We ran r²SCAN on glassy germanium zirconium tantalum bismuth oxide (Zr/(Ge+Zr+Ta+Bi) = 0.21, Ta/(Ge+Zr+Ta+Bi) = 0.09, Bi/(Ge+Zr+Ta+Bi) = 0.06) (remark: a learned potential made the glass) and found that its static dielectric constant is 10.2.